DFT results

crystal  space group  system  method  remark  result  experiment
CN4Nb2Zr3  Cm  Ti_Nb (next to 3 C and 3 N), 1 in 6  r2SCAN+SOC  -  N(E) within ~0.4 eV of E_F 0.341 states/eV per atom  -
rutile HfO2  -  -  HSE06  doubtful: two programs disagree under PBEsol  bulk elastic modulus 226 GPa  HfO2 (PbCl2 type, Pnma): bulk modulus = 340 GPa
HfSiTa  -  thin (100)-oriented layer, about 11 Å thick (on the ordered crystal's own axes)  BEEF-vdW  -  N(E) within ~0.2 eV of E_F 0.711 states/eV per atom  -
MgS4Se4Zn7  P3m1  neutral V_S (site 3 of 4), 48-atom cell  HSE06  -  calculated widest DOS gap near the Fermi level E_F 2.399 eV; calculated E_LUMO − E_HOMO 2.399 eV  -
GeLa2Rh3  R-3m  As_Ge, 1 in 4  optB88-vdW  doubtful: it includes the strain energy of another functional's geometry  substitution energy -0.2 eV  -
Hf3TiS2Se6  C2  sheet, 2 layers  TASK  -  electron affinity 5.1 eV  -
F2OSb2Sr2Zr2  I4/mmm  -  SOGGA  -  N(E) within ~0.2 eV of E_F 0.335 states/eV per atom  -
(010) CdMgO2 surface  Pmmn  6.7 Å film  HSEsol  -  calculated band gap 2.7 eV  -
(110) Co3Si surface  Cmcm  14.2 Å film  N12  doubtful: it includes the strain energy of another functional's geometry  γ_surf 2.5 J m⁻²  -
Al3CrO8Zn2  R-3m  neutral V_Zn, 28-atom cell  r2SCAN+rVV10  -  total spin moment per cell 4 μB  -
Al5IrTi  P4/mmm  Ag_Ir, 1 in 4  HSE06  -  N(E) within ~0.4 eV of E_F 0.348 states/eV per atom  -
Fr4Mg2SSe3  Cm  -  LC-ωPBE  -  calculated band gap 7.5 eV  -
K2PtIBr3  Amm2  -  GGA-PBEsol  -  m_e* 0.61 m₀  -
HfO8SiSn2  I-4m2  Al_Si, 1 in 4  r2SCAN-L  -  total spin moment per cell 1 μB; largest on-site spin moment 0.139 μB  -
AlGaPt2Zr2  P-6m2  neutral Ga_Zr, 36-atom cell  optB88-vdW  doubtful: the cells may differ in a second way, such as a distortion that only some of them made, so their differences needn't come from the stated change  N(E) within ~0.4 eV of E_F 0.621 states/eV per atom  -
(11-20) Ge4NiPd2 surface  R-3m  9.6 Å film  r2SCAN+rVV10  doubtful: it includes the strain energy of another functional's geometry  γ_surf 1.2 J m⁻²  -